| crystal | space group | functional | Bader volume averaged over Fr sites [Å^3] | Bader volume averaged over Mn sites [Å^3] | Bader volume averaged over F sites [Å^3] |
|---|---|---|---|---|---|
| F4FrMn | P4/n, No. 85 | r2SCAN+U | 36.5 | 7.8 | 14.9 |